pseudomorphic Si0.75Ge0.25 on Si(001), Si atom (bonded to 3 Si at 2.35 to 2.49 Å; 2.1 Å from the defect's centre; 7.5 Å into the Si0.75Ge0.25 from the other interface) at a Si vacancy (charge 0; 7.6 Å into the Si0.75Ge0.25 from the interface) in a stack by HSE06 (remark: one small model of the interface) → ground-state IAO charge of Si -0.03 e
a-InZnO (In:Zn = 1:5), Zn atom (bonded to 4 O; 3.64 Å from the defect) at an O vacancy (charge 0; the missing O was bonded to 1 In and 3 Zn; nearest metals Zn at 1.5 Å, Zn at 2.0 Å, Zn at 2.4 Å, In at 2.5 Å and Zn at 3.1 Å) by r2SCAN (remark: not checked against measurements; a learned potential made the glass; with the core hole its sign may differ) → initial-state ΔBE(Zn 1s) vs. the Zn mean in the defect-free film -0.33 eV, Zn 1s BE shift (initial state only, same atom, defective minus pristine) -0.10 eV
alpha-Al2O3 (R-3c), C on O's site next to C on O's site, charge +1, spin 1/2, about C1 symmetry, nucleus: Al with 5 O at 1.83 to 2.06 Å and 1 C at 2.09 Å, 2.09 Å from the atom with the most spin by HSE06 (remark: the isotropic part lacks core polarization) → isotropic component of the aluminum-27 hyperfine interaction 135 MHz, ²⁷Al anisotropic hyperfine constant b (A∥ = a + 2b) 10.9 MHz
MoC (P-6m2, hexagonal), Fe in solid solution, Δμi ≤ 0 and vacancy E_f ≥ 0 as the only bounds on the rich limits, no limits from other compounds by optB86b-vdW on r2SCAN geometries (remark: not checked against measurements) → equilibrium Ea for interstitial diffusion from the ground-state site, Mo-rich 5.30 eV, equilibrium Ea for interstitial diffusion from the ground-state site, C-rich 5.75 eV